| Formula | Case | Theory | Remark | Smallest principal component of the static permittivity tensor | Intermediate principal static dielectric constant | Largest principal zero-frequency dielectric constant |
|---|---|---|---|---|---|---|
| (Lu, H) co-doped rutile TiO$_{2}$ (1 Ti-site Lu and 1 interstitial H in 8 f.u.) | lowest-energy configuration found, relaxed to zero stress, space group P1, ideal rutile axes with a ≤ b, single domain at 0 K and constant strain | DFT-PBEsol | the same calculation in r2SCAN+rVV10 missed its lab check; undoped rutile TiO2 comes out much too soft | 33.6 | 85.2 | 120 |
| 8-formula-unit anatase TiO$_{2}$ cell containing 1 Nd_Ti and 1 F_O | T = 0 K, single domain, strain fixed at the zero-stress geometry, most favorable configuration found, SG Cm, ideal anatase cell axes, a ≤ b | DFT (LDA) | the same calculation in r2SCAN+rVV10 missed its lab check; a very soft mode makes the permittivity uncertain along one axis; functionals disagree over twofold along one direction; the cell is polar, so this may be a frozen ferroelectric's response | 23.7 | 32.4 | 80.5 |
| rutile TiO$_{2}$ supercell (8 formula units) with 1 Zr substituting for Ti | P1 structure, (101) film constrained to the SnO$_{2}$ lattice, directions refer to the ideal rutile cell, single-domain response at fixed strain and 0 K | DFT (LDA) | the same calculation in r2SCAN+rVV10 missed its lab check; for one orientation of the dopants; the cell is polar, so this may be a frozen ferroelectric's response; undoped rutile TiO2 comes out much too soft | 73.2 | 133 | 184 |
| rutile TiO2 with 1 Be for Ti and 2 Ta for Ti in 8 formula units | lowest arrangement found, stress-free, space group Cm, the ideal rutile cell's axes a ≤ b, single domain at 0 K and fixed strain | r²SCAN+rVV10 with PBEsol's Born charges and ε∞ | this method missed its lab check; the rutile cell is partly reconstructed; the cell is polar, so this may be a frozen ferroelectric's response; undoped rutile TiO2 comes out much too soft | 53.1 | 54.5 | 103 |
| (110) SrTiO$_{3}$/LaAlO$_{3}$ perovskite SL | 1 and 1 cation planes in turn, stress-free, space group Pmma, pseudocubic axes a ≤ b, single domain at 0 K and fixed strain | DFT (LDA) | the same calculation in r2SCAN+rVV10 missed its lab check; its symmetry isn't settled; omits the quantum motion that keeps real SrTiO3 non-polar | 24.0 | 45.1 | 48.1 |
| perovskite-type SrTiO$_{3}$ in which cadmium replaces 1 of the strontium atoms in 4 formula units | stress-free, space group P1, pseudocubic axes a ≤ b ≤ c, single domain at 0 K and fixed strain | DFT-PBEsol | the same calculation in r2SCAN+rVV10 missed its lab check; a very soft mode makes the permittivity uncertain along one axis; functionals disagree over twofold along one direction; functionals disagree on how polar it is; the cell is polar, so this may be a frozen ferroelectric's response; omits the quantum motion that keeps real SrTiO3 non-polar | 104 | 154 | 2770 |
| (Er, Ta) co-doped anatase TiO$_{2}$ (1 Er_Ti + 1 Ta_Ti in 8 f.u.) | lowest-energy config. found, stress = 0, SG P1, ideal anatase axes, a ≤ b, single domain, const. strain, T = 0 K | DFT (LDA) | the same calculation in r2SCAN+rVV10 missed its lab check; a very soft mode makes the permittivity uncertain along one axis; the cell is polar, so this may be a frozen ferroelectric's response | 21.9 | 51.0 | 138 |
| TiO$_{2}$:Al (rutile, 2 Al_Ti + 1 V_O in 8 f.u.) | most stable candidate in the search, +1% biaxially strained (110) layer with Cm symmetry, rutile prototype axes with b ≥ a, monodomain at 0 K with no strain relaxation | r²SCAN+rVV10 with PBEsol's Born charges and ε∞ | this method missed its lab check; undoped rutile TiO2 comes out much too soft | 33.7 | 35.7 | 111 |
| perovskite SrTiO$_{3}$ with 1 Sr replaced by La and 1 Ti by Al in a supercell of 4 formula units | lowest arrangement found, (111) film at +2% biaxial strain, space group P1, pseudocubic axes a ≤ b ≤ c, single domain at 0 K and fixed strain | DFT (LDA) | the same calculation in r2SCAN+rVV10 missed its lab check; functionals disagree on how polar it is; for one orientation of the dopants; the cell is polar, so this may be a frozen ferroelectric's response; omits the quantum motion that keeps real SrTiO3 non-polar | 74.8 | 127 | 285 |
| perovskite polymorph of BaTiO$_{3}$ | (001) film at +2% biaxial strain, space group Amm2, pseudocubic axes a ≤ b, single domain at 0 K and fixed strain | r²SCAN+rVV10 with PBEsol's Born charges and ε∞ | this method missed its lab check; the cell is polar, so this may be a frozen ferroelectric's response | 20.2 | 33.9 | 137 |
| perovskite CaTiO3 with 1 Sn for Ti in 8 formula units | stress-free, space group P1, pseudocubic axes a ≤ b ≤ c, single domain at 0 K and fixed strain | DFT (LDA) | the same calculation in r2SCAN+rVV10 missed its lab check; functionals disagree on how polar it is; r2SCAN+rVV10 overestimates undoped CaTiO3's permittivity | 196 | 328 | 1580 |
| TiO$_{2}$:Al (rutile, 2 Al_Ti + 1 V_O in 8 f.u.) | lowest arrangement found, (110) film strained 50% of the way to the lattice of SnO2, space group P1, the ideal rutile cell's axes a ≤ b, single domain at 0 K and fixed strain | DFT-PBEsol | the same calculation in r2SCAN+rVV10 missed its lab check; functionals disagree on whether it's polar; the cell is polar, so this may be a frozen ferroelectric's response; its symmetry isn't settled; undoped rutile TiO2 comes out much too soft | 31.5 | 50.1 | 337 |
| periodic (110) heterostructure of alternating B1-phase MgO and BeO layers | 5 and 1 cation planes in turn, stress-free, space group Pm, pseudocubic axes a ≤ b, single domain at 0 K and fixed strain | r²SCAN+rVV10 with PBEsol's Born charges and ε∞ | not checked against measurements; r2SCAN+rVV10 misses the rise in permittivity seen in real (Be,Mg)O films | 8.68 | 9.06 | 10.1 |
| perovskite polymorph of KNbO$_{3}$ | (001) film at +2% biaxial strain, space group Amm2, pseudocubic axes a ≤ b, single domain at 0 K and fixed strain | DFT-PBEsol | the same calculation in r2SCAN+rVV10 missed its lab check; the cell is polar, so this may be a frozen ferroelectric's response | 16.5 | 24.6 | 101 |
| rutile TiO$_{2}$ supercell (8 formula units) with 4 Te substituting for Ti | one quasi-random cell, stress-free, space group P1, the ideal rutile cell's axes a ≤ b, single domain at 0 K and fixed strain | DFT (LDA) | the same calculation in r2SCAN+rVV10 missed its lab check; functionals give different forms of the rutile cell; the cell is polar, so this may be a frozen ferroelectric's response; undoped rutile TiO2 comes out much too soft | 24.2 | 39.6 | 65.4 |
| perovskite-type SrTiO$_{3}$ in which zirconium replaces 1 of the titanium atoms in 4 formula units | monodomain (001) film commensurately strained to SrRuO$_{3}$, P1 phase, a ≤ b in pseudocubic notation, fixed-strain conditions at 0 K | DFT-PBEsol | the same calculation in r2SCAN+rVV10 missed its lab check; functionals give different space groups; for one orientation of the dopants; the cell is polar, so this may be a frozen ferroelectric's response; omits the quantum motion that keeps real SrTiO3 non-polar | 45.1 | 433 | 463 |
| rutile-structured TiO$_{2}$ with Al-for-Ti and F-for-O substitutions (1 and 1, respectively, per 8-f.u. supercell) | lowest in energy of the configurations sampled, (110) film fully strained on IrO$_{2}$, Cm structure, undistorted rutile axes a ≤ b, monodomain at 0 K with strain held fixed | DFT-PBEsol | the same calculation in r2SCAN+rVV10 missed its lab check; the cell is polar, so this may be a frozen ferroelectric's response; undoped rutile TiO2 comes out much too soft | 44.0 | 56.9 | 93.0 |
| perovskite SrHfO$_{3}$ supercell of 8 formula units with 1 Hf replaced by Mg and another 2 by Ta | lowest arrangement found, stress-free, space group P-1, pseudocubic axes a ≤ b ≤ c, single domain at 0 K and fixed strain | r²SCAN+rVV10 with PBEsol's Born charges and ε∞ | this method missed its lab check | 27.2 | 28.9 | 37.3 |
| perovskite-type SrTiO$_{3}$ in which calcium replaces 4 of the strontium atoms in 8 formula units | one quasi-random cell, (001) film at +1% biaxial strain, space group Pm, pseudocubic axes a ≤ b, single domain at 0 K and fixed strain | DFT-PBEsol | the same calculation in r2SCAN+rVV10 missed its lab check; the perovskite cell's tilts and polarity may come from its cation order; for one orientation of the dopants; the cell is polar, so this may be a frozen ferroelectric's response; omits the quantum motion that keeps real SrTiO3 non-polar | 34.9 | 95.1 | 114 |
| TiO$_{2}$/SiO$_{2}$ superlattice (rutile phase, (110) stacking) | 1 and 3 cation planes in turn, stress-free, space group Pmm2, the ideal rutile cell's axes a ≤ b, single domain at 0 K and fixed strain | r²SCAN+rVV10 with PBEsol's Born charges and ε∞ | this method missed its lab check; undoped rutile TiO2 comes out much too soft | 16.5 | 19.0 | 20.1 |
| rock-salt-structured MgO with Mg-site Be substitution (2 in 16 f.u.) | one quasi-random cell, (111) film at -1% biaxial strain, space group P1, pseudocubic axes a ≤ b ≤ c, single domain at 0 K and fixed strain | r²SCAN+rVV10 with PBEsol's Born charges and ε∞ | this method missed its lab check; r2SCAN+rVV10 misses the rise in permittivity seen in real (Be,Mg)O films | 8.92 | 9.66 | 10.0 |
| perovskite-type CaTiO$_{3}$ in which hafnium replaces 1 of the titanium atoms in 8 formula units | stress-free, space group P1, pseudocubic axes a ≤ b ≤ c, single domain at 0 K and fixed strain | DFT-PBEsol | the same calculation in r2SCAN+rVV10 missed its lab check; functionals disagree on how polar it is; the cell is polar, so this may be a frozen ferroelectric's response; r2SCAN+rVV10 overestimates undoped CaTiO3's permittivity | 114 | 123 | 173 |
| perovskite-type SrTiO$_{3}$ in which magnesium replaces 1 of the strontium atoms in 8 formula units | stress-free, space group Amm2, pseudocubic axes a ≤ b ≤ c, single domain at 0 K and fixed strain | r²SCAN+rVV10 with PBEsol's Born charges and ε∞ | this method missed its lab check; the cell is polar, so this may be a frozen ferroelectric's response; omits the quantum motion that keeps real SrTiO3 non-polar | 35.2 | 59.6 | 156 |
| rock-salt MgO with 2 Ba for Mg in 16 formula units | one quasi-random cell, stress-free, space group Fmm2, pseudocubic axes a ≤ b ≤ c, single domain at 0 K and fixed strain | r²SCAN+rVV10 with PBEsol's Born charges and ε∞ | this method missed its lab check; the rock-salt cell is partly reconstructed; r2SCAN+rVV10 misses the rise in permittivity seen in real (Be,Mg)O films | 9.94 | 11.3 | 13.5 |
| rock-salt-structured MgO with Mg-site Be substitution (4 in 16 f.u.) | one quasi-random cell, (111) film clamped to the lattice of VN, space group P1, pseudocubic axes a ≤ b ≤ c, single domain at 0 K and fixed strain | DFT (LDA) | the same calculation in r2SCAN+rVV10 missed its lab check; for one orientation of the dopants; r2SCAN+rVV10 misses the rise in permittivity seen in real (Be,Mg)O films | 8.67 | 10.1 | 10.8 |
| rutile TiO2 with 1 Ba for Ti and 2 Ta for Ti in 8 formula units | lowest arrangement found, stress-free, space group Cm, the ideal rutile cell's axes a ≤ b, single domain at 0 K and fixed strain | r²SCAN+rVV10 with PBEsol's Born charges and ε∞ | this method missed its lab check; the rutile cell is probably only metastable; the rutile cell is partly reconstructed; undoped rutile TiO2 comes out much too soft | 10.2 | 29.7 | 34.2 |
| perovskite-type SrTiO$_{3}$ in which barium replaces 1 of the strontium atoms in 4 formula units | (110) film clamped to the lattice of SrRuO3, space group Pm, pseudocubic axes a ≤ b, single domain at 0 K and fixed strain | r²SCAN+rVV10 with PBEsol's Born charges and ε∞ | this method missed its lab check; functionals disagree over twofold along one direction; functionals give different space groups; for one orientation of the dopants; the cell is polar, so this may be a frozen ferroelectric's response; omits the quantum motion that keeps real SrTiO3 non-polar | 111 | 180 | 620 |
| rutile TiO$_{2}$ supercell (8 formula units) with 1 Si substituting for Ti | fully strained (101) epi film on IrO$_{2}$, SG P$\bar{1}$, ideal rutile axes, single domain, 0 K, const. strain | DFT (LDA) | the same calculation in r2SCAN+rVV10 missed its lab check; undoped rutile TiO2 comes out much too soft | 73.7 | 91.0 | 129 |
| perovskite polymorph of PbTiO$_{3}$ | (001) film at +1% biaxial strain, space group Amm2, pseudocubic axes a ≤ b, single domain at 0 K and fixed strain | DFT-PBEsol | the same calculation in r2SCAN+rVV10 missed its lab check; the cell is polar, so this may be a frozen ferroelectric's response | 29.2 | 172 | 401 |
| TiO$_{2}$/ZrO$_{2}$ superlattice (rutile phase, (001) stacking) | 3 and 3 cation planes in turn, stress-free, space group Amm2, the ideal rutile cell's axes a ≤ b, single domain at 0 K and fixed strain | DFT-PBEsol | the same calculation in r2SCAN+rVV10 missed its lab check; the cell is polar, so this may be a frozen ferroelectric's response; undoped rutile TiO2 comes out much too soft | 47.2 | 83.3 | 1050 |
| rutile TiO2 with 1 La for Ti and 1 Ta for Ti in 8 formula units | lowest arrangement found, stress-free, space group P1, the ideal rutile cell's axes a ≤ b, single domain at 0 K and fixed strain | DFT-PBEsol | the same calculation in r2SCAN+rVV10 missed its lab check; the rutile cell is partly reconstructed; the cell is polar, so this may be a frozen ferroelectric's response; undoped rutile TiO2 comes out much too soft | 14.1 | 41.3 | 44.3 |
| rutile TiO2 | (110) film strained 50% of the way to the lattice of MoO2, space group Imma, the ideal rutile cell's axes a ≤ b, single domain at 0 K and fixed strain | DFT-PBEsol | the same calculation in r2SCAN+rVV10 missed its lab check; undoped rutile TiO2 comes out much too soft | 84.0 | 124 | 198 |